First-principles data

Calculations on the reaction O-H* + Ru(EtCp)2 → O-Ru(EtCp)* + EtCpH (Ru(EtCp)2 = bis(ethylcyclopentadienyl)ruthenium) at a full inhibitor layer of benzoic acid (bound by PhCOOH + OH* → C7H5O2* + H2O; 0.7 per nm²) on methylated amorphous SiO2 (a model of SiOCH), with 2.8 Si-CH3 and 1.4 OH per nm² (1.45 nm² cell) with optB88-vdW//r2SCAN+rVV10 (remark: not checked against measurements; an unconfirmed saddle; one patch of a glass that a learned potential made; the slab may have a lower form) yield a transition-state energy (relative to the separated reactants) of 1.20 eV, an activation barrier (from the adsorbed state) of 2.31 eV and a shift of the transition-state energy by the inhibitor (inhibited less uninhibited surface, each at its best site) of 0.39 eV.

With ωB97M-V//r2SCAN+rVV10, we obtain for the reaction N-H* + Hf(NMe2)4 → N-Hf(NMe2)3* + HNMe2 (Hf(NMe2)4 = tetrakis(dimethylamido)hafnium) at a full inhibitor layer of CF3COOH (bound by CF3COOH + NH2* → C2O2F3* + NH3; 3.4 per nm²) on a-Si3N4 surface bearing 4.3 NH2 groups and 4.3 NH groups per nm² (lateral cell area: 1.16 nm²) (remark: not checked against measurements; its edge-sharing tetrahedra may be unusually reactive; one patch of a glass that a learned potential made; the slab has a lower form) a transition-state energy (relative to the separated reactants) of 0.63 eV, an activation barrier (from the adsorbed state) of 1.52 eV, a shift of the transition-state energy by the inhibitor (inhibited less uninhibited surface, each at its best site) of 1.61 eV, a reaction energy (from the separated reactants to the adsorbed products) of 0.12 eV and a reaction energy (from the separated reactants to the separated products) of -0.57 eV.